{"formula": "HCOOH adsorbed on Ir(111) precovered with 3.1 acac per nm²", "case": "1.61 nm² cell, acac: acetylacetonate", "xc": "RPBE//rev-vdW-DF2", "remark": "the same calculation in rev-vdW-DF2 missed its lab check on clean surfaces; the layer rearranges into a lower form than its reference; the layer has a lower arrangement that the search missed; the search may have missed a lower arrangement of the layer", "adsorption energy E_ads (negative = bound) [eV]": -0.30}
{"formula": "SiH2CH3 adsorbed on Si-terminated TaSi2(10-12) precovered with 7.9 CH3O per nm²", "case": "1.53 nm² cell", "xc": "rev-vdW-DF2", "remark": "the surface itself rearranges; the layer rearranges into a higher form than its reference, and a lower one may exist; an adsorbed state may be short-lived; the layer has a lower arrangement that the search missed; the search may have missed a lower arrangement of the layer; may include a further rebuilding of the surface", "shortest adsorbate-surface Si-Si bond length [Å]": 2.32, "smallest bond length between Si of the adsorbate and Ta of the surface [Å]": 2.80, "smallest bond length between H of the adsorbate and Ta of the surface [Å]": 1.94, "length of the longest C-H bond within the adsorbed species [Å]": 1.10, "r(C–Si) within the adsorbate [Å]": 1.89, "length of the longest Si-H bond within the adsorbed species [Å]": 1.63}
{"formula": "amorphous indium gallium zinc oxide with an atomic ratio of In:Ga:Zn = 1:2:1", "case": "O atom (bonded to 1 In and 2 Ga; to 2 Ga without the defect; 3.12 Å from the defect) at an O vacancy (charge +2; the missing O was bonded to 1 In and 2 Zn; nearest metals Zn at 2.0 Å, In at 2.0 Å, Zn at 2.1 Å, Ga at 3.5 Å and In at 3.7 Å)", "xc": "r2SCAN", "remark": "not checked against measurements; a learned potential made the glass; includes a lasting rearrangement of the glass; without the cell's charged background, about 0.2 eV higher per unit of positive charge; with the core hole its sign may differ", "initial-state chemical shift of the O 1s binding energy from its mean in the defect-free film [eV]": 0.36, "initial-state oxygen 1s core-electron binding energy minus that of the same atom without the defect [eV]": 0.14}
{"formula": "aqueous [Y(C6H5O2)(H2O)6]²⁺", "case": "dodecahedral, singlet, ligand bound by 1 phenolic O and 1 phenolic OH, protonated at coordinated phenolic O; ligand, in any protonation state: catecholate", "xc": "B3LYP-D4/C-PCM with no outer waters", "Y–phenolic O bond length [Å]": 2.215, "bond length from Y to the ligand's phenolic OH [Å]": 2.461, "distance from Y to the nearest coordinated water oxygen [Å]": 2.407, "maximum Y–O(water) bond length [Å]": 2.443}
{"formula": "4H-silicon carbide", "case": "Ge_Si-V_C, on the hexagonal site of Si and the quasi-cubic site of C, net spin 0 μB at charge 0 and 1 μB at charge -1, in a metastable form at charge -1", "xc": "HISS", "remark": "such values missed their lab check", "relaxation energy in charge state 0, from the equilibrium geometry of charge state -1 [eV]": 0.62, "S (q = 0, from the q = -1 geometry)": 16, "effective harmonic phonon energy of the q = 0 potential energy curve in the 0/-1 configuration coordinate diagram [meV]": 34, "relaxation energy in charge state -1, from the equilibrium geometry of charge state 0 [eV]": 0.57, "S (q = -1, from the q = 0 geometry)": 16, "effective harmonic phonon energy of the q = -1 potential energy curve in the 0/-1 configuration coordinate diagram [meV]": 33}
{"formula": "anatase TiO2 supercell of 12 formula units with 2 Mg and 4 Sb substituting for Ti", "case": "lowest arrangement found, stress-free, space group P-1, the ideal anatase cell's axes a ≤ b, single domain at 0 K and fixed strain", "xc": "r²SCAN+rVV10 with PBEsol's Born charges and ε∞", "remark": "this method missed its lab check", "Tr(ε_static)/3": 21.5, "εs along a": 17.9, "static κ along the b axis": 31.0, "static εr along c": 15.5}
{"formula": "ScF3(100) slab at its fivefold-coordinated site", "case": "ligand transfer F* + Sn(acac)2 → acac* + SnF(acac), which hands acac to a top Sc atom (originally bonded to 5 F), 1.62 nm² cell", "xc": "rev-vdW-DF2//r²SCAN+rVV10", "remark": "not checked against measurements", "energy of the adsorbed product state with respect to the separated reactants [eV]": -1.49, "reaction energy from the separated reactants to the separated products, in the surface's lowest form found [eV]": -0.99}
{"formula": "CH2CC on Al/Cu-terminated η2-CuAl(001) (axis setting b < c < a)", "xc": "rev-vdW-DF2", "smallest bond length between C of the adsorbate and Cu of the surface [Å]": 1.95, "smallest bond length between C of the adsorbate and Al of the surface [Å]": 1.95, "r_max(C–C), adsorbate-internal bonds [Å]": 1.44, "r(C–H) within the adsorbate [Å]": 1.10}